formula & system & functional & remark & segregation energy E$_{seg}$ (zero: solute substituting in bulk CuAl$_{2}$, negative: bound) [eV] \\
\hline
tungsten substituted for copper at the (101)[010] symmetrical tilt grain boundary in theta-CuAl$_{2}$ & substituting for Cu on the boundary plane, one solute atom per 0.92 nm² & r²SCAN & not checked against measurements; a lower structure of the clean boundary exists & -0.13 \\